{"formula": "tetragonal Al₃In₂N₅", "sg": "I4̄m2", "case": "neutral Al(In) defect, relative to the pure elements, supercell of 50 atoms", "xc": "PBEsol", "defect formation enthalpy ΔH_f [eV]": -2.9}
{"formula": "Mg4RhNi", "sg": "I422", "case": "neutral Mg vacancy, 24-atom cell, from the pure elements", "xc": "LDA", "remark": "doubtful: it includes the strain energy of another functional's geometry", "defect formation enthalpy ΔH_f [eV]": 2.3}
{"formula": "trigonal Ga₂Y₃Zn", "sg": "P3̄m1", "case": "neutral Vac(Y) defect (next to 7 Ga and 1 Zn), relative to the pure elements, supercell of 36 atoms", "xc": "HSE06", "remark": "doubtful: it includes the strain energy of another functional's geometry", "defect formation enthalpy ΔH_f [eV]": 1.8}
{"formula": "monoclinic Al₂Ga₆N₅P₃", "sg": "Cm", "case": "neutral Gaᵢ defect, relative to the pure elements, supercell of 32 atoms", "xc": "HSE06", "remark": "doubtful: it includes the strain energy of another functional's geometry", "defect formation enthalpy ΔH_f [eV]": 4.9}
{"formula": "orthorhombic MgO₂Zn", "sg": "Cmmm", "case": "neutral Vac(Zn) defect (site 2 of 2), relative to the pure elements, supercell of 24 atoms", "xc": "PBEsol+D3(BJ)", "defect formation enthalpy ΔH_f [eV]": 5.1}
{"formula": "tetragonal Nb₂Te", "sg": "P4/nmm", "case": "neutral Nb(Te) defect, 24-atom supercell, Te-rich conditions", "xc": "rVV10", "defect formation enthalpy ΔH_f [eV]": 2.6}
{"formula": "Y2I3", "sg": "C2/m", "case": "neutral Y vacancy (9-fold site), 30-atom cell, I-rich", "xc": "MS0", "remark": "doubtful: it includes the strain energy of another functional's geometry", "defect formation enthalpy ΔH_f [eV]": -1.6}
{"formula": "monoclinic Ga₂In₂S₃Se₃", "sg": "Cm", "case": "neutral Sᵢ defect, relative to the pure elements, supercell of 30 atoms", "xc": "LDA", "remark": "doubtful: it includes the strain energy of another functional's geometry", "defect formation enthalpy ΔH_f [eV]": 0.7}
{"formula": "monoclinic As₂Nb₅P₄Ta", "sg": "Cm", "case": "neutral Vac(As) defect (site 1 of 2), relative to the pure elements, supercell of 36 atoms", "xc": "HSE06", "remark": "doubtful: it includes the strain energy of another functional's geometry", "defect formation enthalpy ΔH_f [eV]": 4.4}
{"formula": "tetragonal Ba₂O₉V₅", "sg": "P4/mmm", "case": "neutral Va(O) defect (site 4 of 4), relative to the pure elements, supercell of 32 atoms", "xc": "PBEsol", "remark": "doubtful", "defect formation enthalpy ΔH_f [eV]": 5.8}
{"formula": "tetragonal GaLi₂Se₄Tl", "sg": "I4̄", "case": "neutral Vac(Ga) defect, relative to the pure elements, supercell of 64 atoms", "xc": "PBEsol", "defect formation enthalpy ΔH_f [eV]": 3.8}
{"formula": "trigonal F₆LiRu", "sg": "P312", "case": "neutral Fᵢ defect, relative to the pure elements, supercell of 24 atoms", "xc": "PBEsol", "defect formation enthalpy ΔH_f [eV]": 0.6}
{"formula": "Hf2InC MAX phase", "sg": "P63/mmc", "case": "neutral C interstitial, 32-atom cell, from the pure elements", "xc": "r2SCAN", "defect formation enthalpy ΔH_f [eV]": 2.6}
{"formula": "monoclinic AgAu₂Pd₆", "sg": "C2/m", "case": "neutral Vac(Ag) defect, relative to the pure elements, supercell of 36 atoms", "xc": "HSE06", "remark": "doubtful: it includes the strain energy of another functional's geometry", "defect formation enthalpy ΔH_f [eV]": 1.5}
{"formula": "tetragonal In₂ZnZr₃", "sg": "P4/mmm", "case": "neutral Vac(Zn) defect, relative to the pure elements, supercell of 24 atoms", "xc": "MACE-MPA-0 (machine-learned potential)", "defect formation enthalpy ΔH_f [eV]": 1.9}
{"formula": "ScHf3Ir12", "sg": "P4/mmm", "case": "neutral H interstitial, 32-atom cell, from the pure elements", "xc": "r2SCAN+SOC", "remark": "doubtful: it includes the strain energy of another functional's geometry", "defect formation enthalpy ΔH_f [eV]": 0.0}
{"formula": "orthorhombic InO₄W", "sg": "Cmmm", "case": "neutral In(W) defect, relative to the pure elements, supercell of 24 atoms", "xc": "optB88-vdW", "remark": "doubtful: it includes the strain energy of another functional's geometry", "defect formation enthalpy ΔH_f [eV]": 1.6}
{"formula": "Sr4PbO5", "sg": "I4", "case": "neutral Pb-on-Sr antisite, 30-atom cell, from the pure elements", "xc": "r2SCAN+rVV10", "remark": "doubtful: it includes the strain energy of another functional's geometry", "defect formation enthalpy ΔH_f [eV]": 3.8}
{"formula": "orthorhombic Ca₃Zn", "sg": "Cmcm", "case": "neutral Znᵢ defect, 24-atom supercell, Ca-rich conditions", "xc": "PET-OMat-S (machine-learned potential)", "defect formation enthalpy ΔH_f [eV]": 0.5}
{"formula": "tetragonal LaMgPd₂Zn", "sg": "I4̄m2", "case": "neutral Mg(Zn) defect, relative to the pure elements, supercell of 25 atoms", "xc": "HSE06", "remark": "doubtful: it includes the strain energy of another functional's geometry", "defect formation enthalpy ΔH_f [eV]": 0.1}
{"formula": "tetragonal AuNb₂Ta₃", "sg": "P4/mmm", "case": "neutral Nb(Ta) defect (next to 4 Au, 4 Nb and 6 Ta), relative to the pure elements, supercell of 24 atoms", "xc": "r2SCAN", "defect formation enthalpy ΔH_f [eV]": -0.1}
{"formula": "monoclinic Ag₂Ga₂STe₃", "sg": "C2", "case": "neutral Vac(Ga) defect, relative to the pure elements, supercell of 32 atoms", "xc": "r2SCAN", "defect formation enthalpy ΔH_f [eV]": 3.0}
{"formula": "orthorhombic F₇InSc₂", "sg": "Cmmm", "case": "neutral Vac(F) defect (site 1 of 3), relative to the pure elements, supercell of 30 atoms", "xc": "SevenNet-0 (machine-learned potential)", "defect formation enthalpy ΔH_f [eV]": 4.7}
{"formula": "orthorhombic Ba₂CuGeSi₂", "sg": "Fmmm", "case": "neutral Cu(Si) defect, relative to the pure elements, supercell of 24 atoms", "xc": "r2SCAN+SOC", "remark": "doubtful: it includes the strain energy of another functional's geometry", "defect formation enthalpy ΔH_f [eV]": 1.5}
{"formula": "HfCoAl5", "sg": "P4/mmm", "case": "neutral Hf vacancy, 28-atom cell, from the pure elements", "xc": "mBEEF", "defect formation enthalpy ΔH_f [eV]": 1.6}
{"formula": "hexagonal Al₂Cu₃Y", "sg": "P6/mmm", "case": "neutral Vac(Cu) defect, relative to the pure elements, supercell of 36 atoms", "xc": "LDA", "remark": "doubtful: it includes the strain energy of another functional's geometry", "defect formation enthalpy ΔH_f [eV]": 1.6}
{"formula": "orthorhombic GeIn₂P₄Sn", "sg": "Fmm2", "case": "neutral Vac(P) defect (site 1 of 2), relative to the pure elements, supercell of 32 atoms", "xc": "PBEsol", "remark": "doubtful", "defect formation enthalpy ΔH_f [eV]": 0.3}
{"formula": "tetragonal C₂PtU₂", "sg": "I4/mmm", "case": "neutral Vac(Pt) defect, relative to the pure elements, supercell of 25 atoms", "xc": "PBEsol", "defect formation enthalpy ΔH_f [eV]": 2.7}
{"formula": "trigonal Al₂C₂Nb₃W", "sg": "P3m1", "case": "neutral Vac(Al) defect (next to 6 Al and 6 Nb), relative to the pure elements, supercell of 32 atoms", "xc": "r2SCAN", "defect formation enthalpy ΔH_f [eV]": 3.3}
{"formula": "orthorhombic Ag₅Ca₂Zn₅", "sg": "Pmmm", "case": "neutral Vac(Ca) defect (next to 6 Ag and 12 Zn), relative to the pure elements, supercell of 24 atoms", "xc": "r2SCAN", "defect formation enthalpy ΔH_f [eV]": 2.5}
{"formula": "Mg3Y3PtSi2", "sg": "P-62m", "case": "neutral Y-on-Mg antisite, 27-atom cell, from the pure elements", "xc": "PBEsol", "defect formation enthalpy ΔH_f [eV]": 0.4}
{"formula": "cubic BaKO₆Ta₂", "sg": "Fm3̄m", "case": "neutral Nᵢ defect, relative to the pure elements, supercell of 30 atoms", "xc": "HSE06", "remark": "doubtful: it includes the strain energy of another functional's geometry", "defect formation enthalpy ΔH_f [eV]": 3.1}